Simulation summary

amorphous-phase Al2SiO5, reaction Si-O + HCl → Si-Cl + H-O of one molecule with one Si-O bond, single site chosen for a low-energy product: bond length 1.61 Å, Si under attack bound to 4 O, departing O bound to 1 Si and 1 Al with a bond angle of 113° by PBE0-D3(BJ) on r²SCAN+rVV10 geometries (remark: a learned potential made the glass; the molecule splits at another bond first) → calculated Γ-point electronic gap of the cell in the reaction's final state 6.18 eV
amorphous-phase Y2O3, reaction Y-O + HCl → Y-Cl + H-O of one molecule with one Y-O bond, reaction at one typical 2.22 Å bond, where the attacked Y has 6 O ligands and the departing O binds 4 Y at 104°, 106° and 135° to that bond by PBE0-D3(BJ) on r²SCAN+rVV10 geometries (remark: a learned potential made the glass; the molecule falls apart with no barrier; the attacked bond doesn't fully break) → calculated Γ-point electronic gap of the cell in the reaction's final state 6.06 eV
amorphous As2Se3, reaction As-As + HF → As-F + H-As of one molecule with one As-As bond, at one 2.57 Å bond picked for a low transition state, with the attacked As bonded to 2 Se and 1 As, and the leaving As to 2 Se and 1 As at angles of 93° and 104° to the bond by PBE0-D3(BJ) on r²SCAN+rVV10 geometries (remark: a learned potential made the glass) → calculated zone-center band gap of the bare supercell before adding the molecule 2.53 eV, calculated Eg(Γ) of the cell in the reactant complex 2.50 eV, calculated Γ-point electronic gap of the cell in the reaction's final state 2.64 eV
amorphous hydrogenated silicon-rich nitride (SiN:H) with 13 atomic percent hydrogen (simulation cell Si52N56H16), reaction Si-Si + H2 → Si-H + H-Si of one molecule with one Si-Si bond, at one 2.26 Å bond selected for low transition-state energy, attacked Si coordinated by 3 N and 1 Si, leaving Si by 3 N and 1 Si, its other bonds at 96°, 109° and 122° to the breaking bond by PBE0-D3(BJ) on r²SCAN+rVV10 geometries (remark: the glass is a bond-switching model; a higher saddle may lie on the way) → calculated electronic gap of the cell at k = 0 in the transition state (TS) 3.92 eV
amorphous-phase ZnSnO3, reaction Zn-O + HF → Zn-F + H-O of one molecule with one Zn-O bond, for one 2.09 Å bond chosen as representative, with 5 O around the Zn under attack and 2 Sn plus 1 Zn around the leaving O, at 97° and 122° to the bond by PBE0-D3(BJ) on r²SCAN+rVV10 geometries (remark: a learned potential made the glass; the molecule falls apart with no barrier; the attacked bond doesn't fully break) → calculated Γ-point electronic gap of the cell in the reaction's final state 2.77 eV
hydrogenated amorphous Si network (H12Si108) in which 10% of the atoms are H, reaction Si-H + H2S → Si-SH + H2 of one molecule with one Si-H bond, one bond chosen as typical (1.49 Å), attacked Si coordinated by 1 H and 3 Si, leaving H by 1 Si by PBE0-D3(BJ) on r²SCAN+rVV10 geometries (remark: a learned potential made the glass) → calculated zone-center band gap of the bare supercell before adding the molecule 2.33 eV, calculated Eg(Γ) of the cell in the reactant complex 2.22 eV, calculated electronic gap of the cell at k = 0 in the transition state (TS) 2.06 eV, calculated Γ-point electronic gap of the cell in the reaction's final state 2.31 eV
amorphous-phase La2Si2O7, reaction La-O + CH3OH → La-OCH3 + H-O of one molecule with one La-O bond, one scissile bond of 2.16 Å chosen for a low-energy transition state and product, 6 O around the attacked La, 3 La around the leaving O at 127° and 138° to the scissile bond by PBE0-D3(BJ) on r²SCAN+rVV10 geometries (remark: a learned potential made the glass; the attacked bond doesn't fully break) → calculated electronic gap of the cell at k = 0 in the transition state (TS) 6.81 eV, calculated Γ-point electronic gap of the cell in the reaction's final state 6.49 eV
amorphous SiOCN (hydrogen content 11 at.%, cell composition Si40O40N18C10H14), reaction Si-N + H2S → Si-SH + H-N of one molecule with one Si-N bond, attack on Si bonded to 3 O and 1 N at one representative 1.74 Å bond, leaving N bonded to 1 H and 2 Si, its other bonds at 107° and 139° to the attacked one by PBE0-D3(BJ) on r²SCAN+rVV10 geometries (remark: the glass is a bond-switching model; the attacked bond doesn't fully break) → calculated electronic gap of the cell at k = 0 in the transition state (TS) 6.08 eV, calculated Γ-point electronic gap of the cell in the reaction's final state 5.61 eV
amorphous Hf2Si2O5N2, reaction Hf-O + NH3 → Hf-NH2 + H-O of one molecule with one Hf-O bond, at one 1.89 Å bond picked as typical, with the attacked Hf bonded to 3 O and 2 N, and the leaving O to 1 Si and 1 Hf at an angle of 157° to the bond by PBE0-D3(BJ) on r²SCAN+rVV10 geometries (remark: a learned potential made the glass; the attacked bond doesn't fully break) → calculated electronic gap of the cell at k = 0 in the transition state (TS) 4.54 eV, calculated Γ-point electronic gap of the cell in the reaction's final state 4.69 eV
amorphous-phase GeSe2, reaction Se-Se + HBr → Se-Br + H-Se of one molecule with one Se-Se bond, at one 2.34 Å bond picked for a low transition state and for a low product, with the attacked Se bonded to 1 Se and 1 Ge, and the leaving Se to 1 Se and 1 Ge at an angle of 101° to the bond by PBE0-D3(BJ) on r²SCAN+rVV10 geometries (remark: a learned potential made the glass) → calculated zone-center band gap of the bare supercell before adding the molecule 2.58 eV, calculated Eg(Γ) of the cell in the reactant complex 2.57 eV, calculated Γ-point electronic gap of the cell in the reaction's final state 2.59 eV
amorphous-phase InGaZnO4, reaction Zn-O + H2S → Zn-SH + H-O of one molecule with one Zn-O bond, one representative bond, r = 2.01 Å, attacked atom Zn (neighbors O ×4), leaving atom O (neighbors Zn ×2, In ×2, angles to the bond 107°/118°/127°) by PBE0-D3(BJ) on r²SCAN+rVV10 geometries (remark: a learned potential made the glass; the molecule falls apart with no barrier) → calculated Γ-point electronic gap of the cell in the reaction's final state 3.18 eV
amorphous SiBCN (hydrogen content 8 at.%, cell composition Si28B24N54C8H10), reaction B-C + HBr → B-Br + H-C of one molecule with one B-C bond, at one 1.65 Å bond taken as typical, where the attacked boron bonds to 2 N and 1 C and the departing carbon to 3 B and 1 Si, making angles of 103°, 113° and 117° with the bond by PBE0-D3(BJ) on r²SCAN+rVV10 geometries (remark: the glass is a bond-switching model; this glass's gap and easiest reactions may be those of defects; the molecule splits at another bond first) → calculated Γ-point electronic gap of the cell in the reaction's final state 4.11 eV
amorphous SiO_x network with stoichiometry x = 1.5 (represented by Si44O66), reaction Si-O + HCl → Si-Cl + H-O of one molecule with one Si-O bond, a single typical 1.63 Å bond between the attacked Si (bound to 4 O) and the leaving O (bound to 2 Si, bond angle 156°) by r²SCAN+rVV10 (remark: the glass is a bond-switching model) → calculated zone-center band gap of the bare supercell before adding the molecule 3.02 eV, calculated Eg(Γ) of the cell in the reactant complex 3.05 eV, calculated electronic gap of the cell at k = 0 in the transition state (TS) 3.00 eV, calculated Γ-point electronic gap of the cell in the reaction's final state 2.89 eV
amorphous-phase Ta2O5, reaction Ta-O + HCl → Ta-Cl + H-O of one molecule with one Ta-O bond, a single typical 1.93 Å bond between the attacked Ta (bound to 5 O) and the leaving O (bound to 2 Ta, bond angle 135°) by PBE0-D3(BJ) on r²SCAN+rVV10 geometries (remark: a learned potential made the glass) → calculated zone-center band gap of the bare supercell before adding the molecule 5.48 eV
amorphous-phase WO3, reaction W-O + HF → W-F + H-O of one molecule with one W-O bond, at one 1.71 Å bond picked for a low transition state, with the attacked W bonded to 5 O, and the leaving O to 1 W by PBE0-D3(BJ) on r²SCAN+rVV10 geometries (remark: a learned potential made the glass; its cells are open ones, with large voids) → calculated zone-center band gap of the bare supercell before adding the molecule 4.34 eV, calculated Eg(Γ) of the cell in the reactant complex 4.32 eV
amorphous HfAl2O5, reaction Hf-O + H2 → Hf-H + H-O of one molecule with one Hf-O bond, at one 2.11 Å bond picked as typical, with the attacked Hf bonded to 8 O, and the leaving O to 2 Al and 1 Hf at angles of 106° and 113° to the bond by PBE0-D3(BJ) on r²SCAN+rVV10 geometries (remark: a learned potential made the glass) → calculated zone-center band gap of the bare supercell before adding the molecule 6.43 eV, calculated Eg(Γ) of the cell in the reactant complex 6.40 eV
PSG with a 1:8 P:Si atomic ratio (modeled as Si32P4O74), reaction P-O + HBr → P-Br + H-O of one molecule with one P-O bond, attack on the P of an PO4 unit at one 1.6 Å bond chosen for a low saddle point, leaving O shared by 2 P with a bridging angle of 133° by PBE0-D3(BJ) on r²SCAN+rVV10 geometries (remark: the glass is a bond-switching model; the highest of 2 saddles; a higher saddle may lie on the way) → calculated electronic gap of the cell at k = 0 in the transition state (TS) 6.44 eV
hydrogenated amorphous silicon carbide (a-SiC:H, 42 at.% H, Si40C44H60 cell), reaction Si-CH3 + CH3OH → Si-OCH3 + CH4 of one molecule with one Si-CH3 bond, at a representative 1.89 Å Si–C bond, with the attacked Si coordinated by 4 C, and the leaving C by 3 H and 1 Si at 111°, 111° and 112° to that bond by PBE0-D3(BJ) on r²SCAN+rVV10 geometries (remark: the glass is a bond-switching model) → calculated zone-center band gap of the bare supercell before adding the molecule 4.67 eV, calculated Eg(Γ) of the cell in the reactant complex 4.67 eV, calculated electronic gap of the cell at k = 0 in the transition state (TS) 4.65 eV, calculated Γ-point electronic gap of the cell in the reaction's final state 4.67 eV
amorphous Zr2Al2O7, reaction Al-O + H2 → Al-H + H-O of one molecule with one Al-O bond, at one 2.08 Å bond picked as typical, with the attacked Al bonded to 5 O, and the leaving O to 2 Al and 2 Zr at angles of 91°, 94° and 109° to the bond by PBE0-D3(BJ) on r²SCAN+rVV10 geometries (remark: a learned potential made the glass) → calculated zone-center band gap of the bare supercell before adding the molecule 6.20 eV, calculated Eg(Γ) of the cell in the reactant complex 6.28 eV, calculated Γ-point electronic gap of the cell in the reaction's final state 6.16 eV
amorphous-phase Ga2O3, reaction Ga-O + NH3 → Ga-NH2 + H-O of one molecule with one Ga-O bond, representative scissile bond of 1.84 Å, attacked Ga center 4-fold coordinated by O, departing O 3-fold by Ga, angled 114° and 114° from that bond by PBE0-D3(BJ) on r²SCAN+rVV10 geometries (remark: a learned potential made the glass) → calculated zone-center band gap of the bare supercell before adding the molecule 4.52 eV, calculated Eg(Γ) of the cell in the reactant complex 4.07 eV
amorphous-phase GeS2, reaction Ge-S + HCl → Ge-Cl + H-S of one molecule with one Ge-S bond, attack on the Ge of an GeS2 unit at one 2.34 Å bond chosen for a low saddle point, leaving S shared by 2 Ge with a bridging angle of 83° by PBE0-D3(BJ) on r²SCAN+rVV10 geometries (remark: a learned potential made the glass) → calculated zone-center band gap of the bare supercell before adding the molecule 3.29 eV, calculated Eg(Γ) of the cell in the reactant complex 3.23 eV, calculated electronic gap of the cell at k = 0 in the transition state (TS) 3.21 eV, calculated Γ-point electronic gap of the cell in the reaction's final state 3.40 eV
borophosphosilicate glass with three B and two P to 14 Si (modelled as Si28B6P4O75), reaction P-O + H2S → P-SH + H-O of one molecule with one P-O bond, at one 1.59 Å bond picked as typical, with the attacked P bonded to 4 O, and the leaving O to 1 P and 1 Si at an angle of 129° to the bond by r²SCAN+rVV10 (remark: the glass is a bond-switching model) → calculated zone-center band gap of the bare supercell before adding the molecule 5.71 eV, calculated Eg(Γ) of the cell in the reactant complex 4.45 eV, calculated Γ-point electronic gap of the cell in the reaction's final state 5.20 eV
amorphous-phase Si4O5N2, reaction Si-O + HBr → Si-Br + H-O of one molecule with one Si-O bond, representative scissile bond of 1.61 Å, attacked Si center bearing 3 O and 1 N, departing O 2-fold coordinated by Si with a bond angle of 149° by PBE0-D3(BJ) on r²SCAN+rVV10 geometries (remark: a learned potential made the glass) → calculated zone-center band gap of the bare supercell before adding the molecule 6.73 eV, calculated Eg(Γ) of the cell in the reactant complex 6.69 eV
amorphous-phase La2O3, reaction La-O + NH3 → La-NH2 + H-O of one molecule with one La-O bond, reaction at one typical 2.34 Å bond, where the attacked La has 7 O ligands and the departing O binds 4 La at 96°, 102° and 102° to that bond by PBE0-D3(BJ) on r²SCAN+rVV10 geometries (remark: a learned potential made the glass; the attacked bond doesn't fully break; a higher saddle may lie on the way) → calculated electronic gap of the cell at k = 0 in the transition state (TS) 5.62 eV